First-principles data

crystal  symmetry  system  functional  shortest bond length of Ni at the dislocation core [Å]  Löwdin Q(Ni), core site [e]  lowest-energy site to core center distance [Å]  excess Voronoi volume of the lowest-energy site, evaluated in the undecorated dislocation core [%]
Ta  #229  substitutional Ni on the Ta site at the 1/2⟨111⟩ edge dislocation, Burgers vector b = 1/2⟨111⟩, ξ = ⟨112⟩, glide on (110), linear defect density of 1 per 8.0 Å  PBEsol  2.47  0.50  0.9  -2.7